Formula & Case & Functional & Remark & Log10 of the uptake rate on TiN(100) over that on Si3N4 (250 °C) & Log10 of the uptake rate on TiN(100) over that on Si3N4 (350 °C) \\
\hline
pristine TiN(100) compared to amorphous Si$_{3}$N$_{4}$ bearing NH$_{2}$ (4.3 nm⁻²) and NH (4.3 nm⁻²) & initial uptake of bis(ethylcyclopentadienyl)ruthenium after the inhibitor 1,3-dimethylimidazol-2-ylidene (100 Pa; a full layer wherever it stays), precursor at 10 Pa & transition-state theory on rev-vdW-DF2//r2SCAN+rVV10 (no better than guessing on published processes) & this method missed its lab check on sticking probabilities; first steps on ideal surfaces, not a film's selectivity; one patch of a glass that a learned potential made; the slab has a lower form; this approach missed its lab check on selectivity; uptake on Si3N4 is rough; uptake on TiN(100) is rough & 3.3 & 2.9 \\